| compound | space group | case | method | median of the energy distribution of optical transitions [eV] |
|---|---|---|---|---|
| Mg2SnGeO6 | C2/m, monoclinic | (1+1) SL | PBEsol | 9.163 |
| CaBi2O4 (calcium bismuth oxide) | C2/m, monoclinic | - | WC | 6.128 |